- GaAl2P2Sb (space group I-4m2, no. 119), under uniaxial strain of -1.2% in the [001] direction: DD-RSH-CAM calculated band gap 1.63 eV
- Ru-Rh-Pt compound RuRh2Pt (space group I-4m2, no. 119), under uniaxial strain of +0.5% in the [001] direction: r²SCAN lattice parameter a 3.810 angstrom, c 7.741 angstrom, D_calc 14.84 g/cm^3, mean nearest-neighbour distance 2.694 angstrom, minimum first-shell distance around Rh 2.694 angstrom, largest Rh–ligand distance in the first coordination shell 2.716 angstrom